- CuAl (R-3m, #166), (10-10) surface, d_slab = 4.8 Å: PBE+rVV10L (remark: doubtful: it includes the strain energy of another functional's geometry) surface energy 1.21 J/m2
- PbI2 (P42/mnm), (001) surface, 9.5 Å film: DFT (LDA) (remark: doubtful: it includes the strain energy of another functional's geometry) surface energy 0.23 J/m2
- SiGeO4 (I41md), (110) surface, 6.5 Å film: SevenNet-0 (machine-learned potential) surface energy 0.82 J/m2
- MgCaO4 (P2_1/c, #14), (001) surface, d_slab = 10.3 Å: MACE-MPA-0+D3(BJ) (machine-learned potential) surface energy 0.87 J/m2
- α-Ti, (0001) surface, d_slab = 4.6 Å: DFT (PBE) (remark: doubtful: it includes the strain energy of another functional's geometry) surface energy 1.90 J/m2; vs measured: Ti (P63/mmc): mean surface energy 1.7 J/m²
- MoHfN2 (P-6m2, #187), (11-20) surface, d_slab = 7.3 Å: MACE-MPA-0 (machine-learned potential) surface energy 1.50 J/m2
- MgBC (P-6m2, #187), (11-20) surface, d_slab = 5.7 Å: PBE+D3(BJ) (remark: doubtful: it includes the strain energy of another functional's geometry) surface energy 2.14 J/m2
- Al6NiCoRu4 (Cmmm, #65), (010) surface, d_slab = 18.5 Å: SevenNet-0 (machine-learned potential) surface energy 2.09 J/m2
- PbSn4Se5 (I4/mmm), (100) surface, 8.5 Å film: DFT (PBE) (remark: doubtful: it includes the strain energy of another functional's geometry) surface energy 0.21 J/m2
- TlAs (F-43m, #216), (110) surface, d_slab = 11.2 Å: MACE-MPA-0 (machine-learned potential) surface energy 0.29 J/m2
- ZrGeO4 (C2/m, #12), (100) surface, d_slab = 5.6 Å: DFT (PBEsol) surface energy 0.67 J/m2
- NbLiO3 (C2/c, #15), (001) surface, d_slab = 4.9 Å: DFT (r2SCAN) surface energy 1.70 J/m2
- SnZnPAs (Cc, #9), (010) surface, d_slab = 4.1 Å: PET-OMAD-S (machine-learned potential) surface energy 0.61 J/m2
- zinc-blende CdO, (110) surface, d_slab = 7.3 Å: PET-OMat-S (machine-learned potential) surface energy 0.71 J/m2; vs measured: CdO (Fm-3m): mean surface energy 0.5 J/m² (rough surface enthalpy from heat of dissolution of powder, heat of solution calorimetry)
- ZnMgO2 (P3m1, #156), (11-20) surface, d_slab = 6.6 Å: rigid-ion Morse (force field) surface energy 1.27 J/m2
- cubic GeTe (Fm-3m, #225), (100) surface, d_slab = 12.0 Å: DFT (LDA) (remark: doubtful: it includes the strain energy of another functional's geometry) surface energy 0.29 J/m2